Simulation summary

Compound, Symmetry, Case, Method, Remark, Result, experimental value
PbMg₂Se₂Te, "Cmc2₁, No. 36", -, DD-RSH-CAM, -, theoretical band-gap energy 2.6 eV, -
MgSc₂B₆ (magnesium scandium boride), "P6/mmm, No. 191", -, HSE06, -, density of electronic states g(E) within roughly 0.2 eV on either side of the Fermi level 0.130 states/eV per atom, -
AgGeTaO₅, "C2/c, No. 15", "neutral V_Ag defect, 32-atom supercell", optPBE-vdW, -, total spin magnetic moment of the cell 1 μ_B; maximum atom-resolved spin moment 0.196 μ_B, -
Mn₂Rh₃Ge (manganese rhodium germanide), "P3̄m1, No. 164", "neutral Rh_Ge defect, 36-atom simulation cell, with respect to the elemental phases", r2SCAN, doubtful: it includes the strain energy of another functional's geometry, defect formation enthalpy ΔHf 2.6 eV, -
In3Al4P4Sb3, R3m, "neutral Sb vacancy (site 2 of 3), 42-atom cell, from the pure elements", PBEsol, -, defect formation enthalpy ΔHf -0.2 eV, -
VB₂F₈, "C2/m, No. 12", "O_F defect (site 3 of 3), x_O = 3.12%", r2SCAN+D3(BJ), -, lattice constant a 9.427 Å; unit-cell parameter b 5.960 Å; unit cell dimension c 4.736 Å; mean dopant–nearest-neighbour distance 1.423 Å; ΔV/V (per-atom volumes) 0.075 %, -
intermetallic Y₂RuFe₃(101̄0) slab, "P6₃/mmc, No. 194", 4.4 Å thick layer, PBEsol, -, mean distance to the closest neighbouring atom 2.523 Å; film thickness t from the outermost nuclear positions 3.196 Å; closest atom–atom distance 2.239 Å, -
enargite-type Cu₃SbS₄, -, "Sc_Cu defect (site 2 of 2), 1 out of 12", r2SCAN, -, density of electronic states g(E) within roughly 0.4 eV on either side of the Fermi level 0.302 states/eV per atom, -
Ba₂ZrCrO₆ (barium zirconium chromium oxide), "I4/mmm, No. 139", "neutral Crᵢ defect, 30-atom supercell", r2SCAN, -, displacement d_max of the most displaced host atom 0.541 Å, -
ordered In₀.₃₇₅Ga₀.₆₂₅Se₀.₇₅S₀.₂₅, "P3m1, No. 156", "neutral S_In defect (site 1 of 3), 48-atom simulation cell, with respect to the elemental phases", HSE06+D3(BJ), doubtful: it includes the strain energy of another functional's geometry, defect formation enthalpy ΔHf 2.7 eV, -
HfCoSi (hafnium cobalt silicide), "Pnma, No. 62", "Pd_Co defect, 1 out of 8", r2SCAN, -, density of electronic states g(E) within roughly 0.4 eV on either side of the Fermi level 0.640 states/eV per atom, -
intermetallic Nb₈Pb, "I4/mmm, No. 139", -, r2SCAN+rVV10, -, volume 19 Å³ per atom, -
Th2S3-type titanium(III) oxide, -, "Hf_Ti defect (site 2 of 2), x_Hf = 12.5%", PBEsol, doubtful, theoretical energy of the lowest unoccupied state relative to the highest occupied state 0.137 eV, -
intermetallic PdCuAl₂, "Fm3̄m, No. 225", -, r2SCAN, -, lattice constant a 6.015 Å, -
2H beta-gallium selenide, -, "W_Ga defect, 1 out of 16", rVV10, -, ΔE_sub 3.7 eV, -
strontium orthovanadate, "R3̄m, No. 166", -, LAK, -, theoretical width of the largest electronic gap close to EF 4.282 eV; theoretical energy of the lowest unoccupied state relative to the highest occupied state 4.282 eV, "optical gap = 3.85 eV (rhombohedral, fundamental absorption boundary, optical absorption)"